Calculated properties

| Formula | Symmetry | Method | Result |
|---|---|---|---|
| ScRu4Sn6 | I-42m | r2SCAN | unscreened Drude ħω_p 1.46 eV; lowest unscreened intraband plasma energy over electric-field directions 1.36 eV; energy of the lowest plasmon mode 16.23 eV; fraction of incident sunlight absorbed by an opaque specimen 53 %; T_vis of a 10 nm film 26 %; hyperbolic bandwidth 0.00 eV |
| MnRuRhZn | F-43m | r2SCAN | unscreened Drude ħω_p 3.19 eV; energy of the lowest plasmon mode 19.56 eV; Q_LSP (−ε′/ε″) at 633 nm 0.14; fraction of incident sunlight absorbed by an opaque specimen 35 %; T_vis of a 10 nm film 19 %; average interband ε₂ between 800 and 2500 nm 67 |
| Ba3Au2Ge2 | Immm | r2SCAN | unscreened Drude ħω_p 2.35 eV; lowest unscreened intraband plasma energy over electric-field directions 2.04 eV; energy of the lowest plasmon mode 10.09 eV; fraction of incident sunlight absorbed by an opaque specimen 56 %; T_vis of a 10 nm film 37 %; hyperbolic bandwidth 0.00 eV |
| LaRh2Cu2B | Cmm2 | r2SCAN | unscreened Drude ħω_p 3.73 eV; lowest unscreened intraband plasma energy over electric-field directions 2.46 eV; energy of the lowest plasmon mode 11.81 eV; Q_LSP (−ε′/ε″) at 633 nm 0.04; fraction of incident sunlight absorbed by an opaque specimen 41 %; T_vis of a 10 nm film 24 % |
| Sc4PdCu2In | R-3m | r2SCAN | unscreened Drude ħω_p 4.42 eV; lowest unscreened intraband plasma energy over electric-field directions 4.09 eV; energy of the lowest plasmon mode 12.72 eV; Q_LSP (−ε′/ε″) at 633 nm 0.01; fraction of incident sunlight absorbed by an opaque specimen 45 %; T_vis of a 10 nm film 40 % |
| Ti3Ru2Ag | P4/mmm | r2SCAN | unscreened Drude ħω_p 3.81 eV; lowest unscreened intraband plasma energy over electric-field directions 3.27 eV; energy of the lowest plasmon mode 11.28 eV; fraction of incident sunlight absorbed by an opaque specimen 44 %; T_vis of a 10 nm film 18 %; hyperbolic bandwidth 0.00 eV |
| La2Pt3Ga2 | Cmcm | r2SCAN | unscreened Drude ħω_p 3.07 eV; lowest unscreened intraband plasma energy over electric-field directions 2.43 eV; energy of the lowest plasmon mode 13.15 eV; fraction of incident sunlight absorbed by an opaque specimen 45 %; T_vis of a 10 nm film 33 %; hyperbolic bandwidth 0.00 eV |
| Sc4Ru3Al | R-3m | r2SCAN | unscreened Drude ħω_p 3.62 eV; energy of the lowest plasmon mode 13.06 eV; Q_LSP (−ε′/ε″) at 633 nm 0.08; fraction of incident sunlight absorbed by an opaque specimen 43 %; T_vis of a 10 nm film 32 %; hyperbolic bandwidth 0.00 eV |